First-principles data

Compound  Space group  Case  Theory  Remark  Result
tetragonal Zr3Ti2Ag  P4/mmm  -  EAM (force field)  -  volume 20 Å³ per atom
orthorhombic Sr2Au3CuGa4  C222  neutral N_{i}, supercell size: 30 atoms  GGA-PBEsol  -  density of states within about 0.4 eV of the Fermi level 0.400 states/eV per atom
monoclinic HfZr2TaSe8  C2/m  P_{Se} (site 4 of 4), on 1 of 16 sublattice sites  MACE-MPA-0 (machine-learned potential)  doubtful: it includes the strain energy of another functional's geometry  substitution energy 1.8 eV
tetragonal Zr4PtAg  P4/mmm  Cu_{Pt}, on 1 of 4 sublattice sites  GGA-PBEsol  -  substitution energy 1.8 eV